- reduced-density amorphous InGaZnO₄ (ρ = 4.75 g cm⁻³), Ga atom (bonded to 4 O; 3.35 Å from the defect) at interstitial H (charge +1; as a hydroxyl; nearest metals Ga at 2.4 Å, Zn at 2.5 Å, Zn at 2.7 Å, Zn at 2.7 Å and Zn at 3.2 Å): HSE06 on r2SCAN geometries (remark: such values missed their lab check; a learned potential made the glass) quadrupole coupling C_Q of ⁷¹Ga 28.6 MHz